When the band of the C-H stretch of CH3 bonded to N (the lower in wavenumber of 2 such; one mode per cell) at the reacting site after the step N-H* + Hf(NEtMe)4 → N-Hf(NEtMe)3* + HNEtMe on α-cristobalite SiO2(101) with a surface NH2 density of 4.9 nm⁻² (cell covering 1.6 square nanometres) is calculated with r2SCAN+rVV10 (remark: such values missed their lab check in r2SCAN+rVV10; one of several forms of this termination; the product may have lower forms), the band position (harmonic approximation) is 2915 1/cm, the Morse-corrected vibrational frequency is 2788 1/cm and the harmonic wavenumber after deuteration (H → D) is 2099 1/cm.